Calculations on the vanadium tungsten carbide V<sub>2</sub>WC<sub>2</sub> (#186) (partner: Ru(0001)) with r²SCAN+rVV10 yield a work of adhesion to Ru(0001) (r2SCAN+rVV10) of 5.71 J m-2.